{"formula": "gas-phase dissociative ionization e⁻ + SnCl3(NEtMe) → SnCl2(NEtMe) + Cl⁺ + 2 e⁻", "xc": "r2SCAN-D4//ωB97X-D3(BJ)", "remark": "not checked against measurements", "thermochemical threshold energy at 0 K [eV]": 16.14}